Calculated properties

Within DFT (PBEsol), a neutral Li interstitial defect (Li<sub>i</sub>) in Zn<sub>2</sub>SiO<sub>4</sub> (I-42d, No. 122) (calculated in a cell of 28 atoms) (remark: doubtful) is found to have a total spin moment m<sub>s</sub> of the cell of 0.237 μB and a largest single-site spin moment (m<sub>max</sub>) of 0.005 μB.
Within DFT (PBE), a neutral As vacancy (V<sub>As</sub>) in Be<sub>2</sub>SiGeAs<sub>4</sub> (I-4, No. 82) (calculated in a cell of 32 atoms) is found to have a theoretical maximum bandgap in the neighbourhood of the Fermi energy of 0.266 eV and a theoretical gap between the highest occupied and lowest unoccupied levels of 0.000 eV.
In<sub>4</sub>Se<sub>3</sub>S (Pmn2<sub>1</sub>, No. 31) was studied in r2SCAN+D4, where its theoretical smallest valence-to-conduction band gap at the same k-point equals 0.891 eV.
Within PET-MAD-S 1.6 (machine-learned potential), W<sub>2</sub>MoSi<sub>5</sub>Ge (P1, No. 1) is found to have a G<sub>H</sub> of 145.3 GPa, an isotropic Young's modulus in the Voigt–Reuss–Hill (VRH) scheme of 348.4 GPa, a frequency of the highest optical mode at Γ in the computed cell of 419.4 1/cm and an E<sub>mix</sub> (ref. W<sub>2</sub>MoSi<sub>6</sub> and W<sub>2</sub>MoGe<sub>6</sub>, both C222) of 18.47 meV atom⁻¹.
Mg<sub>3</sub>Zn<sub>3</sub>Te<sub>2</sub>Se<sub>4</sub> (Cm, No. 8) was studied in DFT (PBEsol), where its density ρ equals 4.435 g/cm³, its average nearest-neighbor distance equals 2.514 Å, its cell length a equals 7.250 Å, its unit cell dimension b equals 12.58 Å, its unit-cell parameter c equals 6.898 Å and its β angle of the conventional unit cell equals 90.03 °.
Within DFT (PBEsol), Bi substituting for Sc in ScTaH2 (Pmmm) (under -0.75% of biaxial strain in the (001) plane ({001} on the underlying tetragonal axes), 25% Bi) is found to have a mean density of states in a window of roughly ±0.4 eV centred on E<sub>F</sub> of 0.464 states/eV per atom.
the Mg<sub>3</sub>Zn<sub>2</sub>O<sub>5</sub>(010) surface (Immm, No. 71) (slab thickness = 8.5 Å) was studied in DFT (PBEsol), where its specific surface energy equals 0.91 J m-2.
the PtPdSi<sub>2</sub>(010) surface (Pmc2<sub>1</sub>, No. 26) (slab thickness = 12.2 Å) was studied in revPBE, where its workfunction equals 4.70 eV.